- GaAlNP (space group R3m, No. 160), at 10 GPa: r2SCAN meta-GGA lattice constant a 3.379 Å, lattice constant c 17.11 Å, density 4.172 g/cm³, mean distance to the nearest neighbour 2.022 Å, shortest distance from N to its first shell of neighbours 1.945 Å, longest distance from N to its first shell of neighbours 2.002 Å
- SnV3Ge4 (space group P-43m, No. 215), on the lattice of SnSi3Ge4: DFT (PBEsol) mean distance to the nearest neighbour 2.434 Å, mean distance from the V site to its 4 nearest neighbours 2.399 Å
- SrYFe4O7 (space group C2, No. 5): PBE+U volume 14 Å³/atom
- Ta3Si5C8 (space group P-4, No. 81): r2SCAN meta-GGA density 6.866 g/cm³, mean distance to the nearest neighbour 1.931 Å, lattice constant a 4.585 Å, lattice constant c 8.967 Å, mean distance from the Ta site to its 4 nearest neighbours 2.083 Å